Simulation summary

Task: estimate the LDA result for ordered Sc$_{0.5}$In$_{0.5}$N (space group R-3m, no. 166).
Answer: harmonic average of the effective mass of holes over crystal directions 0.408 m_e